formula, space group, case, functional, remark, result
tetragonal Cd2GeTe4(100) surface, I-4, -, r2SCAN+rVV10, -, E_vac − E_VBM 5.01 eV
triclinic K5Bi5Te4S6, P-1, -, r2SCAN+rVV10, -, bulk elastic modulus 36 GPa
tetragonal YHfSb(001) surface, P4/nmm, -, r²SCAN, -, work function 2.36 eV
hexagonal MgWN2, P-6m2, -, r²SCAN, -, bulk elastic modulus 276 GPa
monoclinic Co2SbTe2Se, P2_1/c, -, r²SCAN, -, shear modulus G 58 GPa; Young modulus 143 GPa
monoclinic Zn2Sb(BO3)3(100) surface, C2/c, -, band alignment in G0W0 (on r2SCAN's bands), -, E_vac − E_VBM at the G0W0 level 9.33 eV; one-shot GW electron affinity at the most stable facet 4.09 eV
monoclinic NaRhSi2O6, C2/c, -, r²SCAN, -, bulk elastic modulus 137 GPa
orthorhombic CsKAgTeBr, Cmc2_1, -, r2SCAN+rVV10, -, ρ_calc 4.36 g/cc; cohesive energy Ec 2.99 eV per atom
orthorhombic CdAl2S4, Pnma, -, r²SCAN, -, formation energy per atom -1.13 eV per atom
Zn3Re4Si5O6N10, R3m, -, GGA-PBEsol, -, formation energy per atom -1.13 eV per atom
hexagonal CuCd3, P6_3/mmc, -, r2SCAN+rVV10, -, shear modulus G 33 GPa; Young modulus 89 GPa
orthorhombic Sr8Ca7HgO16, Fmmm, -, r2SCAN0, -, formation energy per atom -2.85 eV per atom
hexagonal BaScSi3(0001) surface, P6/mmm, -, r2SCAN+rVV10, perhaps lowered by a distortion, specific surface energy 0.86 J/m²
monoclinic Pr6Dy9H4O15F11, Cm, -, r²SCAN, -, ρ_calc 7.38 g/cc; energy relative to the most stable decomposition products 23 meV atom⁻¹
monoclinic LiNb7O12, P2_1/c, -, r²SCAN, -, "calculated smallest direct band-gap energy Eg,dir 0.25 eV"
monoclinic V2S3, P2_1/m, -, r²SCAN, -, equilibrium crystal shape (ECS) elongation 1.03; equilibrium crystal shape (ECS) flatness 2.51; surface area fraction of the dominant form on the equilibrium crystal shape 57 %; average surface energy of the equilibrium crystal shape 0.47 J/m²; formation energy ΔEf for a 5 nm crystallite -1.137 eV per atom; sphericity of the Wulff shape 0.75
tetragonal LiCuMgSiS4, I-4, -, r²SCAN, -, bulk elastic modulus 60 GPa
tetragonal CsIr2Sb2, I4/mmm, -, r2SCAN+rVV10, -, ρ_calc 9.22 g/cc; cohesive energy Ec 4.64 eV per atom; density of states at the Fermi level 0.286 per eV per atom
ε1-Cu3Ge(201) surface, -, -, r²SCAN, -, specific surface energy 1.06 J/m²
ReOsAlSi2, I4mm, -, r²SCAN, -, volume per atom 13.2 Å^3/atom
tetragonal CaY2Be2P4ON10, P4bm, -, r²SCAN, -, formation energy per atom -1.41 eV per atom
monoclinic BiTa7V7ReO40, Cm, -, r2SCANh, -, calculated band gap 3.36 eV
monoclinic Pt8CuAg15(001) surface, Cm, slab: large, r²SCAN, -, ΔE_O* (r2SCAN) 1.27 eV; DFT-r2SCAN OH adsorption energy 0.52 eV; E_ads(O) − E_ads(OH) (r²SCAN) 0.75 eV
orthorhombic KIn2, Imma, -, r2SCAN+rVV10, -, formation energy per atom -0.26 eV per atom